Calculated properties

crystal	theory	remark	result
gas-phase reaction PbEt2 → PbHEt + C2H4	PBE0-D3(BJ)	not checked against measurements; the saddle lies below the separated products	enthalpy of activation at 298 K (one step) 95.0 kJ/mol; molar entropy of activation for one step at 298 K and 1 bar -12 J/(mol K)
gas-phase reaction TeI2 + NH3 → TeI(NH2) + HI	r2SCAN-D4//ωB97M-V	not checked against measurements; the saddle lies below the separated products; the barrier from the reactants' complex may be much higher	one-step barrier height in enthalpy at 298 K with respect to the free reactants 57.0 kJ/mol